Simulation summary

| Formula | Symmetry | Case | Functional | VBM depth below vacuum [eV] |
|---|---|---|---|---|
| CaV$_{2}$O$_{4}$ | C222$_{1}$, no. 20 | (130)-oriented surface, outermost layer CaO, subsurface 2 O, from the bulk band edges | r2SCAN+U | 3.29 |
| Sb$_{2}$S$_{3}$ | C2/m, no. 12 | (100)-oriented surface, outermost layer S, subsurface SbS, from the bulk band edges | r2SCAN+rVV10 | 5.50 |